Computed values

With HISS, we obtain for the (100) surface of Sc4CNO2 (I4/mmm) (11.2 Å film) a calculated bandgap of 0.0 eV.